Computed values

Q: What does r2SCAN+rVV10 give for Sc2Se3 [C2/m]?
A: The heat of formation is -2.0 eV atom⁻¹.

Task: estimate the r2SCAN+rVV10 result for SnTaO4 [I-42m].
Answer: net spin moment 0.0 μ_B/atom

Task: estimate the DFT (r2SCAN) result for the hafnium tantalum nitride HfTaN3 [Cmcm, No. 63].
Answer: theoretical density 12.10 g/cm^3, decomposition energy ΔEd (compound minus competing phases) 30 meV atom⁻¹, cohesion energy 7.26 eV atom⁻¹ and total density of states (TDOS) at EF 0.03 per eV per atom

Task: estimate the DFT (r2SCAN) result for the scandium chromium nitride Sc2CrN3 [P-3m1, No. 164].
Answer: theoretical density 4.89 g/cm^3, decomposition energy ΔEd (compound minus competing phases) 2 meV atom⁻¹ and cohesion energy 6.06 eV atom⁻¹

Q: What does r2SCAN+rVV10 give for RhSbTeO6 [P21]?
A: The heat of formation is -1.2 eV atom⁻¹.

Task: estimate the r2SCAN+U result for the calcium titanium oxide Ca3TiO4 [P-1, No. 2].
Answer: volume 13 Å3/atom

Q: What does DFT (r2SCAN) give for MgZnScAlS5 [P3m1, No. 156]?
A: The theoretical density is 2.92 g/cm^3, the decomposition energy ΔEd (compound minus competing phases) is 77 meV atom⁻¹ and the cohesion energy is 4.32 eV atom⁻¹.

Task: estimate the r2SCAN+rVV10 result for Ni2Zr(CN2)N2 [P21/c, No. 14].
Answer: net spin moment 0.0 μ_B/atom